Simulation summary

r2SCAN+rVV10//rev-vdW-DF2 run on PF2O(a) → PFO(a) + F(a) on the Ru(0001) facet (remark: not checked against measurements) finished: energy of reaction with all species adsorbed separately = 0.16 eV
DFT-PBEsol run on ruthenium aluminide [Pm-3m, #221], step (edge ∥ [010]) on the (100) surface (Al termination), unreconstructed, one layer high, from the vicinal (501) surface with terraces 14.9 Å wide, lowest-energy edge termination in PBEsol at midway chemical potentials, whose least coordinated atom is Al with 6 neighbours, with 0.5 more Al atoms per period than the crystal and its terraces would have (remark: the same calculation in r2SCAN+rVV10 missed its lab check) finished: ledge energy per edge period with μ at the mean of its pure-element bounds = 946 meV, formation energy per unit length of step edge (chemical potentials centered between the pure-element bounds) = 317.8 meV/Å, formation energy per step period at the chemical potential of elemental ruthenium = 1254 meV, formation energy per step period at the chemical potential of elemental aluminum = 639 meV
HSE06-D3(BJ)//r2SCAN+rVV10 run on amorphous SiO2 with 4.1 OH per nm², carrying the product of O-H* + Ru(dmpd)2 → O-Ru(dmpd)* + Hdmpd, reaction Ru(dmpd)* + H2 → RuH* + Hdmpd, 1.45 nm² cell (remark: not checked against measurements; a spin crossing wasn't calculated; one patch of a glass that a learned potential made; the precursor's own reaction is doubtful; the slab has a lower form) finished: activation energy E_a referenced to the adsorbed state = 0.39 eV, saddle-point energy relative to the isolated reactants = -0.18 eV
r2SCAN+rVV10 run on initially bare β-Si3N4(10-10), after replacing 2.3 N per nm² by 3 F each, reaction N(surface) + 3 HF(g) → 3 F(surface) + NH3(g), 1.32 nm² cell (remark: not checked against measurements; a rebuilt layer, which a real surface needn't reach) finished: cumulative average reaction energy up to this coverage, starting from zero = -7.61 eV, average reaction energy from 1.5 per nm² to this coverage = -6.95 eV
ωB97M-V//ωB97X-D3(BJ) run on gas-phase dissociation ZrCl3(dmp)⁻ → ZrCl3⁻ + dmp, dmp: 3-dimethylaminopropyl (remark: not checked against measurements; a ground state's spin is unsure) finished: D(0 K) = 3.27 eV
ωB97M-V//ωB97X-D3(BJ) run on gaseous FeBr, name: iron monobromide (remark: a ground state's spin is unsure) finished: ΔE_elec (quartet − sextet) = -0.17 eV
transition-state theory on rev-vdW-DF2//r2SCAN+rVV10 run on bare W(110), tricarbonyl(trimethylenemethane)ruthenium adsorbed on a full inhibitor layer of ethanol (bound by EtOH → C2H5O* + ½ H2; 6.7 per nm²), less one molecule per cell,, 1.48 nm² cell, gas at 10 Pa (remark: not checked against measurements; it binds more strongly between the inhibitors; the reference layer relaxed to a lower form; with estimated vibrations) finished: log10 of the equilibrium fractional coverage by the intact molecule at 250 °C, ignoring reactions = -12.2
ωB97M-V/SMD//B3LYP-D4 run on Si–Si cleavage step in silicon wet etching by aqueous OH⁻ with N(CH3)4⁺ (cluster model SiH(SiH3)2-SiH3), 3 further explicit waters, etchant at 1 mol/L, its parts already together, associative path (remark: this method missed its lab check; the change with temperature is unreliable) finished: activation free energy at 80 °C (largest rise from the reactants or any earlier minimum) = 62.2 kJ/mol, base-10 logarithm of the per-bond Eyring rate in s⁻¹ at 80 °C and a pre-associated etchant concentration of 1 mol L⁻¹ = 3.7
HSE06 on r2SCAN geometries run on amorphous InGaZnO4, In atom (bonded to 5 O; 3.50 Å from the defect) at an O vacancy holding two H (charge 0; as two H on metals; the missing O was bonded to 1 In, 1 Ga and 1 Zn; nearest metals Ga at 1.8 Å, Zn at 2.2 Å, In at 2.3 Å, Zn at 2.8 Å and Ga at 3.6 Å) (remark: such values missed their lab check, which had only other elements; a learned potential made the glass; includes a lasting rearrangement of the glass) finished: ¹¹⁵In C_Q = 224 MHz
r2SCAN-D4//PBE0-D3(BJ) run on the gas-phase reaction In(vinyl)3 → In(vinyl)2 + vinyl (remark: not checked against measurements) finished: reaction enthalpy for bond cleavage at 298 K = 272.2 kJ/mol
optB86b-vdW on r2SCAN geometries run on Al3Sc [Pm-3m], Si migration by the vacancy mechanism, on Al's site, paired with a vacancy of Al (remark: not checked against measurements; activation energies built on it missed their lab check) finished: migration energy for three-dimensional diffusion = 1.03 eV, energy of the highest solute–vacancy exchange transition state above the lowest-energy solute–vacancy pair = 0.98 eV
r2SCAN+rVV10 run on F2 adsorbed on Ir(111)-(2×2)-O with 0.25 ML O in fcc hollows, coverage 0.98 per nm², reacted: split into 2 × F (on Ir), 1 F-F bond opened finished: shortest F(adsorbate)-Ir(surface) bond length = 1.94 angstrom
HSE06 ΔSCF on r2SCAN geometries run on alpha-alumina, germanium-for-aluminum substitution, charge -1, atom: Al with 6 O at 1.90 to 1.93 Å, 2.8 Å from the defect (remark: such values missed their lab check, which had only other elements) finished: ΔE_B(Al 2p) relative to the perfect crystal = -0.59 eV
DD-RSH-CAM run on zincblende GeSi [F-43m, #216], hydrogen-for-germanium substitution finished: zero-phonon line (ZPL) for electron capture at q = 0 = 0.72 eV, Franck-Condon shift d_FC for capture of an electron by a center of charge 0 = 0.27 eV, average vibrational quantum for electron capture by a centre of charge 0 = 29 meV, lower-bound estimate of the Huang–Rhys parameter S for electron trapping in charge state 0 = 9.4, classical nonradiative multiphonon (NMP) barrier for electron capture in charge state 0 = 0.18 eV, luminescence band maximum for radiative capture of an electron by the defect with charge 0 = 0.44 eV
r2SCAN + Boltzmann transport run on hexagonal vanadium diboride (remark: this method missed its lab check) finished: a-axis phonon-limited resistivity at 295 K = 8.99 μΩ·cm, ρ_c(295 K), phonon-limited = 6.29 μΩ·cm, phonon-limited electrical resistivity at 295 K, averaged over directions = 7.86 μΩ·cm
DFT-r2SCAN run on polar orthorhombic (Pca21) HfO2, (101) film at 0% biaxial strain, lowest unconstrained path found for polarization reversal in 32 formula units (remark: not checked against measurements) finished: ferroelectric switching barrier = 65.4 meV per formula unit
LAK with a full core hole on r2SCAN geometries run on amorphous indium gallium zinc oxide with an atomic ratio of In:Ga:Zn = 10:1:1, O atom (neighbours In at 2.11 Å (which has 5 O), In at 2.15 Å (5 O), In at 2.18 Å (6 O), In at 2.35 Å (6 O)), defect-free, quenched sample 4, 1 eV broadening, energy scale calibrated to ZnO's measured peak (remark: not checked against measurements; a learned potential made the glass) finished: O K-edge absorption intensity at the top of peak 1 of 2 (as a cross section) = 0.82 Mb, cross section at the 2nd of 2 maxima in the O K-edge NEXAFS = 0.78 Mb
DFT-r2SCAN run on In-Ga-O in the amorphous phase (In:Ga at. ratio 1:5), O atom (neighbours Ga at 1.89 Å (which has 4 O), Ga at 1.96 Å (5 O), Ga at 2.07 Å (5 O); 2.37 Å from the defect) at an O vacancy (charge +1; the missing O was bonded to 3 Ga; nearest metals Ga at 1.5 Å, Ga at 1.9 Å, Ga at 2.1 Å, Ga at 3.2 Å and Ga at 3.5 Å) (remark: a learned potential made the glass; this form is never the stable one in HSE06) finished: N_s↑ − N_s↓ in the atom's PAW sphere = 0.007 electrons, p-orbital spin population in the atom's PAW sphere = 0.080 electrons
DFT-HSE06 run on Gd,Si-codoped t-ZrO2 (P42/nmc) with 6.25% Gd and 3.12% Si on the cation sublattice and 1.56% of O sites vacant for charge compensation, stress-free, one quasi-random Zr29Gd2SiO63 cell (remark: the same calculation in r2SCAN+rVV10 missed its lab check) finished: mean static dielectric constant at fixed strain = 35.3, smallest eigenvalue of the static ε_r tensor at zero strain change = 21.5, intermediate principal clamped static permittivity ε^S = 41.3, largest principal static dielectric constant at fixed strain = 43.1
optB88-vdW//rev-vdW-DF2 run on the reaction Mo(N(CH3)2)4(g) + 16/3 O3(g) → Mo(s) + 8 CO2(g) + 12 H2(g) + 2 N2(g) (remark: this method missed its lab check, putting depositions too far uphill) finished: electronic energy of reaction = -36.20 eV, Gibbs free energy of reaction at 200 °C and 1 bar partial pressure of each gas = -47.73 eV, Gibbs free energy of reaction at 300 °C and 1 bar partial pressure of each gas = -49.68 eV, Gibbs free energy of reaction at 400 °C and 1 bar partial pressure of each gas = -51.65 eV
rev-vdW-DF2 run on CH3CH2CH2C(ads) on Co(0001) finished: shortest adsorbate-to-substrate C–Co bond distance = 1.87 angstrom, longest carbon-carbon bond length in the adsorbate = 1.54 angstrom
ωB97M-V//ωB97X-D3(BJ) run on the gas-phase dissociation Ga(NMe2)2 → Ga(NMe2) + NMe2 (remark: not checked against measurements) finished: BDE(0 K) = 0.95 eV
r2SCAN molecular dynamics run on Si(111):H (1 H per top Si) + 0.9 HF/nm², recoil ejection of F from the surface, kick along the outward normal to the F atom, which has 1 F-Si bond to the surface and is outermost, 1.15 nm² cell at 0 K (remark: this method missed its lab check on differences between elements' cohesive energies; from the kinematics of one elastic head-on hit from behind, so not a sputtering threshold) finished: minimum He ion energy needed to transfer the threshold recoil energy = 11.4 eV, minimum Ne ion energy needed to transfer the threshold recoil energy = 6.54 eV, minimum Ar ion energy needed to transfer the threshold recoil energy = 7.48 eV, minimum Kr ion energy needed to transfer the threshold recoil energy = 10.8 eV, minimum Xe ion energy needed to transfer the threshold recoil energy = 14.8 eV, electron energy E_e required to produce the threshold recoil in a head-on elastic collision = 53.8 keV
transition-state theory on r2SCAN+rVV10 run on bare Cu(111), reaction [C4H10N]* + HfCp(NMe2)3 → NMe2* + [C4H10N]Hf(C5H5)(NMe2)2 (HfCp(NMe2)3 = (cyclopentadienyl)tris(dimethylamido)hafnium) at a full inhibitor layer of butylamine (bound by BuNH2 → C4H10N* + ½ H2; 6.1 per nm²), less one molecule per cell,, 1.48 nm² cell, gas at 10 Pa (remark: not checked against measurements; a higher saddle may lie on the way; an inhibitor lifts off the surface, over an unknown barrier; from a constrained structure, not a true saddle; includes a rearrangement of the surface; the top may be a constrained point on the way into the layer; with estimated vibrations) finished: log10 A (s⁻¹), reaction from the adsorbed state, 250 °C = 12.7, lg(k/s⁻¹) for the reaction starting from the adsorbed state, 250 °C = -11.2